- Gd2S3-type yttrium oxide, -3% uniaxial strain along [010]: DFT-r2SCAN calculated smallest direct gap 3.265 eV [measured: unstrained Y2O3 (Ia-3): band gap 5.6 eV (approximate)]